DFT results

crystal  system  theory  remark  ¹¹⁹Sn isotropic hyperfine parameter [MHz]  anisotropic ¹¹⁹Sn hyperfine coupling constant b (A∥ = a + 2b) [MHz]
tetragonal rutile SnO₂  magnesium atom occupying a tin lattice site (MgSn), charge 0, spin 1, about C2v symmetry, nucleus: Sn with 6 O at 2.05 to 2.08 Å, 4.82 Å from the atom with the most spin, mean of 4 alike  DD-PBE0 on HSE06 geometries  the isotropic part lacks core polarization  6.69  -0.38